First-principles data

formula; space group; system; method; result
TiSb₂O₇; P2₁/c; treated as non-magnetic; r2SCAN+rVV10; "density 6.04 g/cm³; cohesive energy 5.10 eV/atom"
Nb₂Ba₂O₅; Cmcm; -; DFT (r2SCAN); "density 6.60 g/cm³; states at Fermi level 0.25 per eV per atom"
SiP₂N₄S; P2₁; -; r2SCAN+rVV10; "density 2.88 g/cm³; energy above competing phases 41 meV/atom; cohesive energy 4.91 eV/atom"
MoCrBaTe₄; Pmma; -; DFT (r2SCAN); "density 5.56 g/cm³; energy above competing phases 161 meV/atom; cohesive energy 3.61 eV/atom"